WMoO2S2 (P-6m2), -1% isotropic strain within the (0001) plane | PBE+D3(BJ) | ε⊥ (normal to the (0001) plane) 0.468 %
La4Ti3O12 (R-3), -2.25% isotropic strain within the (0001) plane | PBEsol | ε⊥ (normal to the (0001) plane) 1.960 %
WMoS4 (P-6m2), +2% biaxial strain in the (0001) plane | PBE+D3(BJ) | ε⊥ (normal to the (0001) plane) -0.649 %
6H-zinc sulfide, -0.8% isotropic strain within the (0001) plane | PBEsol | ε⊥ (normal to the (0001) plane) 0.516 %
InBP2 (R3m), -1.2% isotropic strain within the (0001) plane | PBE | ε⊥ (normal to the (0001) plane) 0.545 %
Fe2Co4PbSi (R-3m), -0.5% isotropic strain within the (0001) plane | PBE | ε⊥ (normal to the (0001) plane) 0.679 %
smithsonite (ZnCO3) (R-3c), +0.5% biaxial strain in the (0001) plane | PBEsol | ε⊥ (normal to the (0001) plane) -0.523 %
Al2RuFeO6 (R3), +2.25% isotropic strain within the (0001) plane | PBEsol (remark: doubtful) | ε⊥ (normal to the (0001) plane) -1.959 %
IrTe2 (P-3m1), +3% biaxial strain in the (0001) plane | PBE+D3(BJ) | ε⊥ (normal to the (0001) plane) -2.961 %
LiHg3 (P63/mmc), +3.6% biaxial strain in the (0001) plane | PBEsol | ε⊥ (normal to the (0001) plane) -3.931 %
Li2TaNbO6 (R3), -1% isotropic strain within the (0001) plane | PBEsol | ε⊥ (normal to the (0001) plane) 0.625 %
Ni3In2PBr (R3m), -2% biaxial strain in the (0001) plane | PBEsol | ε⊥ (normal to the (0001) plane) 1.542 %